formula; space group; case; theory; calculated largest energy gap near the Fermi level [eV]; calculated energy of the lowest unoccupied state relative to the highest occupied state [eV]
CdMg3S2Se2; #35; neutral Se on the S site (SeS), 32 atoms/cell; DFT (r2SCAN); 2.765; 2.765
SnPb7S6Se2; #10; neutral missing Se atom (VSe), 32 atoms/cell; GW (G₀W₀@r2SCAN); 0.404; 0.404
BiN9; #2; neutral missing N atom (VN) (site 3 of 9), 40 atoms/cell; HSE06+D3(BJ); 2.652; 0.000
In2PAs; #1; neutral missing In atom (VIn) (site 4 of 4), 32 atoms/cell; hybrid DFT (HSE06); 0.761; 0.000